Computed values

## a-InGaZnO4 containing one V_O, mean over samples, Fermi level at the conduction band minimum, against ½O2
DD-PBE0 results
remark: a learned potential made the glass; not checked against measurements
min. E_f over sites (charge state +2): 2.94 eV
min. E_f over sites (charge state 0): 2.55 eV